DFT results

At the HISS level, a H interstitial defect in A-type lanthanum(III) oxide (net spin 1 μB at charge 0 and 0 μB at charge -1, in a metastable form at charge 0) (remark: one charge is never the lowest (negative U); such values missed their lab check) shows a full width at half maximum of the emission band at 0 K for electron capture at charge 0 of 0.53 eV.
According to r2SCAN+rVV10, a free-standing (101) film of 5 cation layers cut from tetragonal (P42/nmc) Hf0.5Zr0.5O2 (indexed on a 3.6 × 3.6 × 5.2 Å cell, Hf and Zr in alternate planes, with 1 × (O added as a peroxide) on each face per 45 Å² cell) (remark: the same calculation in HSE06 missed its lab check; the k-mesh can miss a band edge) has an ionisation energy I from bulk E$_{v}$ (mean of top and bottom faces) of 8.25 eV.